reaction Rh(acac)(CO)2(g) + 27/2 O3(g) → Rh(s) + 7 CO2(g) + 27/2 O2(g) + 7/2 H2O(g), acac: acetylacetonate by CCSD(T) with measured sublimation enthalpies → ΔH$_r$ at 298 K -50.80 eV
reaction Ru(acac)3(g) + 9 NH3(g) → Ru(s) + 9 HCN(g) + 6 CO(g) + 39/2 H2(g), acac: acetylacetonate by ωB97M(2) with measured sublimation enthalpies (remark: the same calculation in ωB97M-V missed its lab check) → ΔH$_r$ at 298 K 21.46 eV
reaction Mo(C6H6)2(g) + 3 NH3(g) → Mo(s) + 9/2 C2H4(g) + 3 HCN(g) by CCSD(T) with measured sublimation enthalpies → ΔH$_r$ at 298 K 4.47 eV
deposition of solid Ir from IrH(PF$_3$)$_4$ vapor and 1/8 equiv of (CH$_3$)$_3$CNH$_2$ gas with release of 4 PF$_3$, 1/2 CH$_4$ and 1/8 NH$_3$ as gases by CCSD(T) with measured sublimation enthalpies → ΔH$_r$ at 298 K 2.29 eV